First-principles data

optB88-vdW//r2SCAN+rVV10 run on clean TiN(100) surface, reaction [C6H6N]* + ZrCp(NMe2)3 → NMe2* + [C6H6N]Zr(C5H5)(NMe2)2* (ZrCp(NMe2)3 = (cyclopentadienyl)tris(dimethylamido)zirconium) at a full inhibitor layer of aniline (bound by aniline → C6H6N* + ½ H2; 4.5 per nm²), less one molecule per cell,, 1.78 nm² cell (remark: not checked against measurements; a product has no bond to the surface, and might desorb; other bonds change too) finished: ΔE, separated reactants → adsorbed products = -0.95 eV
rev-vdW-DF2//r2SCAN+rVV10 run on clean Ru(0001) surface, reaction Ru(tmm)(CO)3 → Ru(tmm)(CO)2* + CO* (Ru(tmm)(CO)3 = tricarbonyl(trimethylenemethane)ruthenium) at a full inhibitor layer of (tert-butyl)(dimethylamino)dimethylsilane (bound by SiMe2(tBu)(NMe2) → SiC8H20N* + ½ H2; 1.9 per nm²), less one molecule per cell,, 1.57 nm² cell (remark: not checked against measurements) finished: ΔE, separated reactants → adsorbed products = -3.48 eV
ωB97M-V//r2SCAN+rVV10 run on amorphous HfO2 with 6.7 OH/nm², reaction [C6H6N]* + Hf(OiPr)4 → OiPr* + [C6H6N]Hf(OiPr)3 (Hf(OiPr)4 = tetraisopropoxohafnium) at a full inhibitor layer of aniline (bound by aniline + OH* → C6H6N* + H2O; 4.2 per nm²), less one molecule per cell,, 1.19 nm² cell (remark: not checked against measurements; in the adsorbed product the ligand only bridges to the surface; one patch of a glass that a learned potential made) finished: ΔE, separated reactants → adsorbed products = -1.34 eV
rev-vdW-DF2//r2SCAN+rVV10 run on clean Cu(111) surface, reaction RuO4 → RuO3* + O* at a full inhibitor layer of butyltrihydroxysilane (bound by Si(nBu)(OH)3 → SiC4H11O3* + ½ H2; 5.4 per nm²), 1.48 nm² cell (remark: not checked against measurements; the inhibitors move aside, over an unknown barrier; the reference layer relaxed to a lower form) finished: ΔE, separated reactants → adsorbed products = 2.66 eV
optB88-vdW//r2SCAN+rVV10 run on methyl-terminated amorphous SiO2 with residual OH (2.8 Si-CH3 and 1.4 OH per nm²), a model of SiOCH, reaction C3H9Si* + HNMe2 → C5H15NSi + H* (HNMe2 = dimethylamine) at a full inhibitor layer of (dimethylamino)trimethylsilane (bound by SiMe3(NMe2) + H* → SiC3H9* + C2H7N; 0.7 per nm²), 1.45 nm² cell (remark: r2SCAN+rVV10 missed its lab check on layers' densities and losses; one patch of a glass that a learned potential made; the slab may have a lower form) finished: ΔE, separated reactants → adsorbed products = 0.18 eV, reaction energy from the separated reactants to the separated products = 1.09 eV, ΔE_des (gaseous product) = 0.91 eV